{"formula": "AgIn3Sb2Te2", "sg": "P-4m2", "xc": "r2SCAN + SOC", "remark": "The undoped crystal's own electrons and holes change the coefficient by 10 μV/K or more up to 10¹⁹ per cm³ at 300 K, up to 10¹⁹ at 600 K and up to 10²⁰ at 900 K, and the second set's often at heavier doping and lower temperature too. Those values, of which some even have their sign reversed, hang on the gap, and on giving electrons and holes the same relaxation time. r2SCAN usually makes a gap too narrow. HSE06 gives these bands a gap of 0.27 eV", "undoped carriers of each sign (300 K) [per cm³]": 4.4e+17, "undoped carriers of each sign (600 K) [per cm³]": 2.2e+18, "undoped carriers of each sign (900 K) [per cm³]": 6.8e+18}
{"formula": "hexagonal GST225", "sg": "P-3m1", "xc": "r2SCAN + SOC", "remark": "The undoped crystal's own electrons and holes change the coefficient by 10 μV/K or more up to 10¹⁸ per cm³ at 300 K, up to 10¹⁹ at 600 K and up to 10²⁰ at 900 K, and the second set's often at heavier doping and lower temperature too. Those values hang on the gap, and on giving electrons and holes the same relaxation time. r2SCAN usually makes a gap too narrow. HSE06 gives these bands a gap of 0.25 eV", "undoped carriers of each sign (300 K) [per cm³]": 3.3e+17, "undoped carriers of each sign (600 K) [per cm³]": 4.6e+18, "undoped carriers of each sign (900 K) [per cm³]": 2.1e+19}
{"formula": "BS3Tl", "sg": "P2_1/c", "xc": "r2SCAN + SOC", "undoped carriers of each sign (900 K) [per cm³]": 2.5e+15}
{"formula": "Sb4Se3", "sg": "R-3m", "xc": "HSE06 + SOC", "undoped carriers of each sign (300 K) [per cm³]": 3.7e+18, "undoped carriers of each sign (600 K) [per cm³]": 1.9e+19, "undoped carriers of each sign (900 K) [per cm³]": 5.2e+19}
{"formula": "Ba3Li4Sn8", "sg": "C2/m", "xc": "HSE06 + SOC", "undoped carriers of each sign (300 K) [per cm³]": 2.4e+20, "undoped carriers of each sign (600 K) [per cm³]": 2.7e+20, "undoped carriers of each sign (900 K) [per cm³]": 3.3e+20}
{"formula": "Hg3SSe2", "sg": "Cc", "xc": "HSE06 + SOC", "undoped carriers of each sign (300 K) [per cm³]": 7.8e+17, "undoped carriers of each sign (600 K) [per cm³]": 3e+18, "undoped carriers of each sign (900 K) [per cm³]": 7.1e+18}
{"formula": "ordered GeTe0.25Se0.75", "sg": "R3m", "xc": "HSE06 + SOC", "undoped carriers of each sign (300 K) [per cm³]": 1.3e+17, "undoped carriers of each sign (600 K) [per cm³]": 3e+18, "undoped carriers of each sign (900 K) [per cm³]": 1.2e+19}
{"formula": "Ag2CdS3SeSi", "sg": "Cm", "xc": "r2SCAN + SOC", "remark": "The undoped crystal's own electrons and holes change the coefficient by 10 μV/K or more up to 10¹⁸ per cm³ at 900 K, and the second set's often at heavier doping and lower temperature too. Those values hang on the gap, and on giving electrons and holes the same relaxation time. r2SCAN usually makes a gap too narrow. HSE06 gives these bands a gap of 1.85 eV", "undoped carriers of each sign (900 K) [per cm³]": 3.3e+16}
{"formula": "AsSbTe3", "sg": "C2/m", "xc": "HSE06 + SOC", "undoped carriers of each sign (300 K) [per cm³]": 1.1e+16, "undoped carriers of each sign (600 K) [per cm³]": 1.3e+18, "undoped carriers of each sign (900 K) [per cm³]": 9.8e+18}
{"formula": "Ag2HgSe2SnTe2", "sg": "Fmm2", "xc": "HSE06 + SOC", "undoped carriers of each sign (300 K) [per cm³]": 1.7e+17, "undoped carriers of each sign (600 K) [per cm³]": 1.7e+18, "undoped carriers of each sign (900 K) [per cm³]": 6.1e+18}
{"formula": "CaPb3", "sg": "Pm-3m", "xc": "r2SCAN + SOC", "remark": "The undoped crystal's own electrons and holes change the coefficient by 10 μV/K or more up to 10²⁰ per cm³ at 300 K, up to 10²¹ at 600 K and up to 10²¹ at 900 K, and the second set's often at heavier doping and lower temperature too. Those values, of which some even have their sign reversed, hang on the overlap, and on giving electrons and holes the same relaxation time. r2SCAN can close a real gap. HSE06 gives these bands no gap", "undoped carriers of each sign (300 K) [per cm³]": 1.1e+21, "undoped carriers of each sign (600 K) [per cm³]": 1.1e+21, "undoped carriers of each sign (900 K) [per cm³]": 1.3e+21}
{"formula": "BaGe2P2", "sg": "P4_2mc", "xc": "r2SCAN + SOC", "remark": "The undoped crystal's own electrons and holes change the coefficient by 10 μV/K or more up to 10¹⁸ per cm³ at 900 K, and the second set's often at heavier doping and lower temperature too. Those values hang on the gap, and on giving electrons and holes the same relaxation time. r2SCAN usually makes a gap too narrow. HSE06 gives these bands a gap of 1.25 eV", "undoped carriers of each sign (600 K) [per cm³]": 7.8e+15, "undoped carriers of each sign (900 K) [per cm³]": 3e+17}
{"formula": "AgNdPb", "sg": "P6_3mc", "xc": "r2SCAN + SOC", "remark": "The undoped crystal's own electrons and holes change the coefficient by 10 μV/K or more up to 10²⁰ per cm³ at 300 K, up to 10²⁰ at 600 K and up to 10²⁰ at 900 K, and the second set's often at heavier doping and lower temperature too. Those values, of which some even have their sign reversed, hang on the overlap, and on giving electrons and holes the same relaxation time. r2SCAN can close a real gap. In the DFT code and without spin-orbit coupling, HSE06 gives these bands no gap", "undoped carriers of each sign (300 K) [per cm³]": 2.5e+20, "undoped carriers of each sign (600 K) [per cm³]": 2.9e+20, "undoped carriers of each sign (900 K) [per cm³]": 3.5e+20}
{"formula": "Ba5F2N4Zr", "sg": "Amm2", "xc": "HSE06 + SOC", "undoped carriers of each sign (900 K) [per cm³]": 1.5e+15}
{"formula": "Ag3S8SnY3", "sg": "R-3m", "xc": "r2SCAN + SOC", "remark": "The undoped crystal's own electrons and holes change the coefficient by 10 μV/K or more up to 10¹⁹ per cm³ at 600 K and up to 10²⁰ at 900 K, and the second set's often at heavier doping and lower temperature too. Those values, of which some even have their sign reversed, hang on the gap, and on giving electrons and holes the same relaxation time. r2SCAN usually makes a gap too narrow. HSE06 gives these bands a gap of 1.05 eV", "undoped carriers of each sign (300 K) [per cm³]": 5.6e+15, "undoped carriers of each sign (600 K) [per cm³]": 1.3e+18, "undoped carriers of each sign (900 K) [per cm³]": 1e+19}
{"formula": "perovskite barium hafnium sulfide", "xc": "r2SCAN + SOC", "undoped carriers of each sign (900 K) [per cm³]": 1.9e+16}